{"compound": "rearranged hydroxyl-terminated (OH) hexagonal La2O3(0001) slab in which Br atoms replace 7.5 OH groups per nm²", "system": "simulation cell with a 1.20 nm² cross-section parallel to the surface", "method": "r2SCAN+rVV10", "remark": "a rebuilt layer, which a real surface needn't reach", "mean q_Bader of added Br (bound to 4 La, at least one of them > 0.6 Å above the Br) [e]": -0.77, "mean bonded Br–La interatomic distance for introduced bromine (coordinated by 4 La, at least one exceeding its height by more than 0.6 Å) [Å]": 3.295}